Calculated properties

At the PBEsol ΔSCF on r2SCAN+rVV10 geometries level, an I atom (in H2ISi; bonded to Si; accepting an H bond from O) of reacted SiH2I2 (split into H2ISi (on Ge) and I (on Si)) on dimer-reconstructed Si0.5Ge0.5(100) bearing OH on Si and H on Ge in all dimers, in an alternating left-right pattern along the row (coverage 0.82 per nm²) (remark: not checked against measurements; one random arrangement of the alloy; other products may be lower) shows a core-level I 3d5/2 binding-energy shift (relative to I bonded to Si in gaseous SiH2I2) of -1.94 eV.

According to RPBE ΔSCF on r2SCAN+rVV10 geometries, an I atom (in I3Ti; bonded to Ti, and to Co and Si of the surface) of reacted TiI4 (split into I3Ti (on Co and Si) and I (on Co and Si)) on clean CoSi2(111) surface with Si–Co–Si trilayer termination (coverage 0.91 per nm²) (remark: not checked against measurements; other products may be lower) has a core-level I 3d5/2 binding-energy shift (relative to I bonded to Ti in gaseous titanium tetraiodide, after adding the adsorbate-free surface's work function) of -1.38 eV.